DFT results

C diffusion along the Σ7 (0001) twist grain boundary in hcp Ru by RPBE (remark: the same calculation in r2SCAN missed its lab check) → energy change on segregation from the lowest-energy site in bulk Ru (negative if energetically favourable) -1.21 eV